compound	space group	system	theory	result	lab value
hexagonal Hf6PtAl2	#189	(11-20)-plane biaxial strain: -2%	optB86b-vdW	density of states N(E) averaged over approximately EF ± 0.2 eV 0.845 states/eV per atom	-
tetragonal CaZnGa6	#123	-	r²SCAN	lowest q = 0 optical phonon frequency ν_opt (minus sign if imaginary) -62.68 1/cm	-
orthorhombic Rb2AuCl	#63	uniaxially strained by +2.4% along [010], zero transverse strain	HSE06	computed band-gap energy 0.7 eV	-
wurtzite-kesterite Ag2ZnSiS4	-	-	r²SCAN	computed direct band gap 2.362 eV	band gap 3.28 eV (monoclinic, direct)